the reaction RuCp2* → Ru(cyclo[CCHCHCHCH])(Cp)* + H* on Ru(0001) precovered with 3.8 NH per nm², 1.59 nm² cell by harmonic transition-state theory on r²SCAN+rVV10//rev-vdW-DF2 (remark: the same calculation in rev-vdW-DF2 missed its lab check on clean surfaces' barriers; any barrier to entering the layer is left out; may be too fast, as any rise to the separated fragments isn't counted) => log10 of the reactive sticking coefficient at 300 °C, neglecting site blocking by the layer 0.0
the reaction AlF2I* → AlFI* + F* on Al/Co-terminated CoAl(110) by harmonic transition-state theory on r²SCAN+rVV10//rev-vdW-DF2 (remark: the same calculation in rev-vdW-DF2 missed its lab check on barriers; the slab's lower magnetic state isn't used) => log₁₀ of the surface reaction probability per collision from the gas phase at 300 °C 0.0